Simulation summary

Formula; Case; Functional; Remark; E(-2/-3) − E_V, with E_V of amorphous Al2SiO5 [eV]; Trap depth below the conduction band of amorphous Al2SiO5, -2/-3 transition [eV]
Al2SiO5/GaN(0001) interface with a nearby nitrogen vacancy; 1.5 Å into the GaN from interface 1 (Ga-face (0001) GaN against Al2SiO5), site bonded to 4 Ga; HSE06 hybrid DFT; "one site in one model; one charge is only metastable; a charge may be bound only by the small cell; this method missed its lab check"; 5.19; 0.52